{"compound": "rock-salt TiC", "space_group": "Fm-3m", "system": "(001) surface, 12.9 Å film", "method": "BLYP", "surface energy σ [J/m²]": 1.23, "experimental value": "TiC (Fm-3m): mean surface energy = 1.19 J/m² (polycrystal)"}
{"compound": "CoPd (11-20) surface", "space_group": "R-3m, No. 166", "system": "6.6-Å-thick slab", "method": "DFT-PBEsol", "average distance from each atom to its closest neighbor [Å]": 2.468, "slab thickness between the outermost nuclei [Å]": 5.327, "shortest interatomic contact [Å]": 2.324}